Computed values

WC-type MoN (P-6m2); r2SCAN meta-GGA; Mo c-axis RMS displacement at 298 K 0.051 Å; √⟨u_⊥c²⟩ of Mo at 298 K 0.051 Å; N c-axis RMS displacement at 298 K 0.077 Å; √⟨u_⊥c²⟩ of N at 298 K 0.063 Å